DFT results

Y₃IrNi₂Al₃ [P31m], neutral aluminum vacancy (VAl), calculated in a cell of 27 atoms | HSEsol | density of states within about 0.4 eV of the Fermi level: 0.582 states/eV per atom
Nb2PtNi [P4/mmm], neutral Pt vacancy, 32-atom cell | r²SCAN | density of states within about 0.4 eV of the Fermi level: 0.775 states/eV per atom
RhNiSi₂ [P4mm], nickel-site copper (CuNi), 1 out of 8 | HSE | density of states within about 0.4 eV of the Fermi level: 0.221 states/eV per atom
Fe₂TeSeS₂ [Pm] | r²SCAN+rVV10 | density of states within about 0.4 eV of the Fermi level: 0.323 states/eV per atom
MgY₂Pd₃Al₄ [P4̄m2] | SOGGA11 | density of states within about 0.4 eV of the Fermi level: 0.593 states/eV per atom
W [Pm-3n], Ca substituting for W (12-fold site), 1 in 32 | LDA | density of states within about 0.4 eV of the Fermi level: 0.576 states/eV per atom
TiNb₂N₃ [P6̄m2], nitrogen-site hydrogen (HN) (site 2 of 3), x_H = 5.56% | mBEEF | density of states within about 0.4 eV of the Fermi level: 0.368 states/eV per atom
D03 Fe₃Ga, iron-site silicon (SiFe) (next to 8 Fe), x_Si = 8.33% | r²SCAN | density of states within about 0.4 eV of the Fermi level: 0.701 states/eV per atom | spin polarisation near the Fermi level: -49.76 % | net spin moment of the cell: 24.77 μB | largest spin moment on one atom: 2.625 μB